Calculated properties

formula & case & functional & remark & result \\
\hline
amorphous InGaZnO4 with 6.9 OH per nm² & band of the O-H stretch of hydrogen-bonded OH bonded to two Zn (one mode per cell) at the reacting site after the step O-SiH3* + H2O → O-SiH2(OH)* + H2 (earlier: SiH3(NiPr2) binds at O-H and loses NiPr2 as HNiPr2), 1.2 nm² cell & PBEsol & not checked against measurements; one small patch, and a learned potential made the glass; the product may have lower forms & IR band intensity per simulation cell (electric field along the surface normal) 61 km/mol \\
α-cristobalite SiO2(101) with 4.9 single silanols per nm² & band of the Si-O stretch of OH bonded to Si (mixed with the bend of OH bonded to Si; motion of the slab's own bonds; 5 modes per cell) at the reacting site before the step O-H* + Si(nPr)Cl3 → O-SiCl3* + C3H8, 1.6 nm² cell & PBEsol & not checked against measurements & IR band intensity per simulation cell (electric field along the surface normal) 300 km/mol \\
β-Si$_3$N$_4$(0001) with 6.0 NH$_2$/nm² and 6.0 NH/nm² & band of the antisymmetric N-C stretch of CH3 bonded to N (mixed with the rock of CH3 bonded to N; 2 modes per cell) at the reacting site after the step N-H* + HfCp(NMe2)3 → N-Hf(C5H5)(NMe2)2* + HNMe2, slab model with a cell area of 1.5 nm² & rev-vdW-DF2 & not checked against measurements; the product may have lower forms & IR band intensity per simulation cell (electric field along the surface normal) 23 km/mol \\
H-terminated Si(100)-(2×1) (one H per dimer atom) & band of the C-C stretch of CH3 bonded to C (mixed with the rock of CH3 bonded to C; skeletal bend at C bonded to three C and N; the highest in wavenumber of 3 such; 4 modes per cell) at the reacting site after the step Si-H* + Mo(NtBu)2(NMe2)2 → Si-Mo(NtBu)2(NMe2)* + HNMe2, slab model with a cell area of 1.2 nm² & PBEsol & not checked against measurements; the product may have lower forms & IR band intensity per simulation cell (electric field along the surface normal) 6.4 km/mol \\
AlN(10$\bar{1}$0) passivated with one NH$_2$ group on every outermost Al and one H atom on every outermost N & band of the symmetric N-H stretch of hydrogen-bonded NH2 bonded to Al (2 modes per cell) at the reacting site after the step N-H* + N-Hf(NH2)3* → (N)2Hf(NH2)2* + NH3 (earlier: HfCl4 binds at N-H and loses Cl as HCl, then NH3 replaces the grafted group's Cl with NH2, releasing HCl (three times)), slab model with a cell area of 0.9 nm² & rev-vdW-DF2 & not checked against measurements; the product may have lower forms & IR band intensity per simulation cell (electric field along the surface normal) 16 km/mol \\
clean Mo(110) & band of the rock of CH2 bonded to C and Zn (one mode per cell) at the reacting site after the step ZnEt2 → ZnEt* + Et*, slab model with a cell area of 1.1 nm² & PBEsol & not checked against measurements; the product may have lower forms & IR band intensity per simulation cell (electric field along the surface normal) 1.0 km/mol \\
hydroxylated α-Al2O3(0001), with 15.3 bridging OH per nm² & band of the O-H stretch of hydrogen-bonded OH bonded to two Al (the lower in wavenumber of 2 such; one mode per cell) at the reacting site before the step O-H* + O-Hf(OH)3* → (O)2Hf(OH)2* + H2O (earlier: HfCl4 binds at O-H and loses Cl as HCl, then H2O replaces the grafted group's Cl with OH, releasing HCl (three times)), 1.4 nm² cell & PBEsol & not checked against measurements; rough, from few k-points & in-plane IR intensity per cell (x + y) 650 km/mol \\
amorphous HfO$_2$ surface carrying 6.7 × 10¹⁴ OH/cm² & band of the bend of OH bonded to two Hf (the higher in wavenumber of 2 such; one mode per cell) at the reacting site after the step O-H* + SiMe3(NMe2) → O-SiMe3* + HNMe2, slab model with a cell area of 1.2 nm² & PBEsol & not checked against measurements; one small patch, and a learned potential made the glass; the product may have lower forms; rough, from few k-points & in-plane IR intensity per cell (x + y) 170 km/mol \\
bare m-WO$_3$(001) & band of the symmetric Hf-Cl stretch of Cl bonded to Hf (one mode per cell) at the reacting site after the step HfCl4 → HfCl3* + Cl*, slab model with a cell area of 1.1 nm² & rev-vdW-DF2 & not checked against measurements; the product may have lower forms; less sure, as it couples to atoms that were held & IR band intensity per simulation cell (electric field along the surface normal) 28 km/mol \\
bare Ru(0001) & band of the rock of CH3 bonded to three Ru (4 modes per cell) at the reacting site before the step AlMe2* → AlMe* + Me* (earlier: AlMe3 monomer dissociates at its bond to Me), 1.0 nm² cell & rev-vdW-DF2 & not checked against measurements; one Me had left the Al atom beforehand, which the equation doesn't show; other bonds also changed, which the equation doesn't show & IR band intensity per simulation cell (electric field along the surface normal) 0.0 km/mol \\
(SH + H)/Ge(100)-(2×1) with one pair on every dimer and all pairs oriented alike along the row & band of the Ge-S stretch of SH bonded to Ge (2 modes per cell) at the reacting site before the step S-H* + MoO2Cl2 → S-MoO2Cl* + HCl, slab model with a cell area of 1.3 nm² & r²SCAN+rVV10 & not checked against measurements & IR band intensity per simulation cell (electric field along the surface normal) 11 km/mol \\
clean Ir(111) & band of the in-plane vibration of H bonded to three Ir (the lower in wavenumber of 2 such; one mode per cell) at the reacting site after the step Ru(EtCp)2 → C14H17Ru* + H* (Ru(EtCp)2 dissociates at a C-H bond of an ethyl's CH3), slab model with a cell area of 1.0 nm² & r²SCAN+rVV10 & not checked against measurements; the product may have lower forms & IR band intensity per simulation cell (electric field along the surface normal) 0.0 km/mol \\